| Formula | Case | Method | Remark | Result |
|---|---|---|---|---|
| low-density amorphous structure of InGaZnO₄ at 4.75 grams per cubic centimetre | In atom (bonded to 6 O at 2.08 to 2.39 Å), defect-free, quenched sample 2 | DFT (r2SCAN) | such values missed their lab check, which had only other elements; a learned potential made the glass; the sign means little, as η is near 1 | indium-115 quadrupolar coupling C_Q 296 MHz; quadrupole asymmetry parameter η 0.91 |
| amorphous In-Ga mixed oxide with a molar In-to-Ga ratio of 3:1 | In atom (bonded to 5 O; 3.53 Å from the defect) at an O vacancy (charge +2; the missing O was bonded to 3 In and 1 Ga; nearest metals In at 2.2 Å, Ga at 2.3 Å, In at 2.3 Å, In at 2.8 Å and Ga at 3.1 Å) | LAK on r2SCAN geometries | such values missed their lab check, which had only other elements; a learned potential made the glass | indium-115 quadrupolar coupling C_Q -335 MHz |
| amorphous phase of In-Ga-Zn-O with 3:1:2 cation stoichiometry | In atom (bonded to 6 O at 2.10 to 2.34 Å), defect-free, quenched sample 3 | DFT (r2SCAN) | such values missed their lab check, which had only other elements; a learned potential made the glass; the sign means little, as η is near 1 | indium-115 quadrupolar coupling C_Q -240 MHz; quadrupole asymmetry parameter η 0.96 |
| amorphous In-Ga-Zn oxide (In:Ga:Zn = 4:2:3) | In atom (bonded to 6 O; 3.72 Å from the defect) at interstitial H (charge -1; as a hydroxyl; nearest metals Ga at 2.4 Å, Zn at 2.5 Å, Ga at 2.8 Å, Ga at 2.9 Å and In at 3.0 Å) | LAK on r2SCAN geometries | such values missed their lab check, which had only other elements; a learned potential made the glass; it may ionize in a larger cell; metals trap two of the electrons, and in HSE06 such forms are almost never as stable as charge +1; includes a lasting rearrangement of the glass | indium-115 quadrupolar coupling C_Q 153 MHz |
| non-crystalline In₂O₃ | In atom (bonded to 5 O at 2.06 to 2.21 Å), defect-free, quenched sample 3 | r2SCAN with semicore states | such values missed their lab check, which had only other elements; a learned potential made the glass | indium-115 quadrupolar coupling C_Q -237 MHz |
| amorphous phase of In-Ga-Zn-O with 10:1:1 cation stoichiometry | In atom (bonded to 6 O; 2.72 Å from the defect) at interstitial H (charge -1; as a hydroxyl; nearest metals In at 2.6 Å, Ga at 2.7 Å, In at 2.7 Å, In at 3.1 Å and Zn at 3.2 Å) | LAK on r2SCAN geometries | such values missed their lab check, which had only other elements; a learned potential made the glass; metals trap two of the electrons, and in HSE06 such forms are almost never as stable as charge +1; includes a lasting rearrangement of the glass; the sign means little, as η is near 1 | indium-115 quadrupolar coupling C_Q -114 MHz |
| amorphous In-Ga-Zn oxide (In:Ga:Zn = 2:1:1) | In atom (with a share of the trapped electrons; neighbours O at 2.08, 2.11, 2.21 and 2.27 Å; nearest metal In at 3.03 Å; 2.26 Å from the defect) at an O vacancy holding one H (charge -1; as H on metal; the missing O was bonded to 2 In and 1 Ga; nearest metals In at 1.9 Å, Ga at 2.1 Å, In at 2.3 Å, Zn at 2.7 Å and Zn at 3.2 Å) | HSE06 on r2SCAN geometries | such values missed their lab check, which had only other elements; a learned potential made the glass; it may ionize in a larger cell; metals trap two of the electrons, and in HSE06 such forms are almost never as stable as charge +1 | indium-115 quadrupolar coupling C_Q 215 MHz; quadrupole asymmetry parameter η 0.13 |